According to WC, Zn₂MgSeTe₂ (space group Immm) (remark: doubtful: it includes the strain energy of another functional's geometry) has a formation energy of -0.5 eV/atom.
According to HSE06, Hf₂Ge (space group I4/mcm) ((110)-plane biaxial strain: +1.6%) has an energy relative to the unstrained cell of 8.287 meV/atom and a mean in-plane stress, positive in tension of 4.082 GPa.